Simulation summary

- Ca3C3Se (space group P-6m2, #187): r2SCAN+SOC intrinsic S at T = 900 K (DOS scattering model) 573 μV/K